Within TASK, a vacant O site near the interface between SiO2 and relaxed Si0.25Ge0.75(001) (0.5 Å into the amorphous SiO2 from interface 2, at a site bonded to 2 Si) (remark: one site in one model; shallow levels aren't counted) is found to have a defect charge q stable over the whole Si0.25Ge0.75 bandgap of 0.00 e.